Calculated properties

amorphous indium gallium oxide with an atomic In:Ga ratio of 1:1, In atom (bonded to 6 O; 3.00 Å from the defect) at interstitial H (charge +1; as a hydroxyl; nearest metals In at 2.6 Å, In at 2.6 Å, In at 3.0 Å, In at 3.4 Å and In at 3.4 Å) by LAK on r2SCAN geometries (remark: such values missed their lab check, which had only other elements; a learned potential made the glass) -> ¹¹⁵In quadrupolar coupling constant C_Q 229 MHz
amorphous indium gallium oxide with an atomic In:Ga ratio of 2:1, In atom (bonded to 5 O and 1 H; to 6 O without the defect; 2.23 Å from the defect) at an O vacancy holding one H (charge -1; as H on metal; the missing O was bonded to 4 In; nearest metals In at 2.0 Å, In at 2.2 Å, In at 2.4 Å, In at 2.6 Å and Ga at 3.4 Å) by HSE06 on r2SCAN geometries (remark: such values missed their lab check, which had only other elements; a learned potential made the glass; it may ionize in a larger cell; metals trap two of the electrons, and in HSE06 such forms are almost never as stable as charge +1; includes a lasting rearrangement of the glass) -> ¹¹⁵In quadrupolar coupling constant C_Q -346 MHz
amorphous In-Zn oxide (In:Zn = 2:1), In atom (neighbours O at 2.15, 2.19, 2.20 and 2.20 Å; H at 1.74 Å; nearest metal Zn at 3.08 Å; 1.74 Å from the defect) at an O vacancy with one H 3.7 Å away (charge -1; as H on metal; the missing O was bonded to 1 In and 2 Zn; the metals nearest to the vacant site are Zn at 1.7 Å, In at 1.8 Å, Zn at 1.8 Å, Zn at 3.0 Å and In at 3.4 Å) by HSE06 on r2SCAN geometries (remark: such values missed their lab check, which had only other elements; a learned potential made the glass; it may ionize in a larger cell; metals trap two of the electrons, and in HSE06 such forms are almost never as stable as charge +1) -> ¹¹⁵In quadrupolar coupling constant C_Q -311 MHz, quadrupole asymmetry parameter η 0.37
amorphous 4:1:1 indium-gallium-zinc oxide, In atom (bonded to 6 O; 3.28 Å from the defect) at interstitial H (charge -1; as a hydroxyl; nearest metals In at 2.6 Å, In at 2.7 Å, In at 2.8 Å, Zn at 3.2 Å and In at 3.2 Å) by LAK on r2SCAN geometries (remark: such values missed their lab check, which had only other elements; a learned potential made the glass; it may ionize in a larger cell; metals trap two of the electrons, and in HSE06 such forms are almost never as stable as charge +1) -> ¹¹⁵In quadrupolar coupling constant C_Q 136 MHz
amorphous In-Ga-Zn oxide (In:Ga:Zn = 10:1:1), In atom (bonded to 5 O at 2.07 to 2.22 Å), defect-free, quenched sample 5 by LAK on r2SCAN geometries (remark: such values missed their lab check, which had only other elements; a learned potential made the glass) -> ¹¹⁵In quadrupolar coupling constant C_Q 169 MHz
amorphous 1:2:1 indium-gallium-zinc oxide, In atom (bonded to 5 O at 2.00 to 2.39 Å), quenched, defect-free, sample ID 5 by LAK on r2SCAN geometries (remark: such values missed their lab check, which had only other elements; a learned potential made the glass; the sign means little, as η is near 1) -> ¹¹⁵In quadrupolar coupling constant C_Q 403 MHz
amorphous In-Ga-Zn oxide (In:Ga:Zn = 3:1:1), In atom (with a share of the trapped electrons; neighbours O at 2.12, 2.17 and 2.33 Å; nearest metal Zn at 2.62 Å; 2.9 Å from the defect) at interstitial H (charge -1; as a hydroxyl; nearest metals Zn at 2.5 Å, Ga at 2.7 Å, In at 2.7 Å, Zn at 2.7 Å and In at 2.9 Å) by LAK on r2SCAN geometries (remark: such values missed their lab check, which had only other elements; a learned potential made the glass; it may ionize in a larger cell; metals trap two of the electrons, and in HSE06 such forms are almost never as stable as charge +1) -> ¹¹⁵In quadrupolar coupling constant C_Q -336 MHz, quadrupole asymmetry parameter η 0.53
amorphous 2:3:1 indium-gallium-zinc oxide, In atom (bonded to 6 O; 3.64 Å from the defect) at an O vacancy with one H 3.9 Å away (charge -1; as H on metal; the missing O was bonded to 1 In, 2 Ga and 1 Zn; the metals nearest to the vacant site are Zn at 1.5 Å, Ga at 1.8 Å, Ga at 2.1 Å, Zn at 2.6 Å and In at 3.6 Å) by r2SCAN meta-GGA (remark: such values missed their lab check, which had only other elements; a learned potential made the glass; metals trap two of the electrons, and in HSE06 such forms are almost never as stable as charge +1) -> ¹¹⁵In quadrupolar coupling constant C_Q -164 MHz, quadrupole asymmetry parameter η 0.73